Calculated properties

formula; space group; functional; remark; highest zone-center phonon [cm-1]
HfTaO₄; P4/nmm, no. 129; SevenNet-0 (machine-learned potential); without LO-TO splitting; 602
Cs₂InH₄F; P4/mmm, no. 123; DFT (PBEsol); without LO-TO splitting; 1394
Pd₂CuSn; Fm3̄m, no. 225; SevenNet-0 (machine-learned potential); without LO-TO splitting; 133
Cd₃Hg₄S₃Se₄; R3m, no. 160; MACE-MPA-0 (machine-learned potential); without LO-TO splitting; 223